First-principles data

Q: What does rigid-ion Morse (force field) give for ordered Ba<sub>0.5</sub>Sr<sub>0.5</sub>ZnO<sub>2</sub> in Pmn2<sub>1</sub>?
A: The shear modulus (VRH average) is 38.98 GPa, the Hill-averaged Young's modulus is 102.3 GPa, the highest zone-center phonon frequency of the computed cell is 757.1 cm^-1, the ΔH<sub>mix</sub> relative to SrZnO<sub>2</sub> (Pnma) and BaZnO<sub>2</sub> (Pnma) is 7.054 meV/atom, the Poisson's ratio (Voigt–Reuss–Hill average) is 0.312 and the isotropic aggregate V<sub>P</sub> is 4.914 km s⁻¹.

Task: estimate the MS1 result for Ag<sub>2</sub>HgGeS<sub>4</sub> in I-4 (remark: doubtful).
Answer: hole effective mass (harmonic mean over directions) 0.964 mₑ